Calculated properties

PBE+D3(BJ) run on Ga4SeS3 [P3m1], +1.5% biaxial strain in the (0001) plane, other dimensions held finished: mh* (harmonic average over directions) = 0.343 mₑ, total energy per atom referenced to zero strain = 3.533 meV/atom, average in-plane normal stress (+ tensile, − compressive) = 1.864 GPa
vdW-DF2 run on AlInN2 [Cm], +0.75% biaxial strain in the (001) plane finished: mh* (harmonic average over directions) = 0.441 mₑ
DFT (r2SCAN) run on Mg2ScGa3O8 [Cm], +1.5% biaxial strain in the (001) plane (remark: doubtful) finished: mh* (harmonic average over directions) = 1.183 mₑ
DFT (PBEsol) run on Hf2TeSeS2, 2D sheet, +0.5% biaxial strain in its plane finished: mh* (harmonic average over directions) = 0.197 mₑ, total energy per atom referenced to zero strain = 0.360 meV/atom, mean in-plane stress (σxx + σyy)/2 (negative in compression) = 0.416 N/m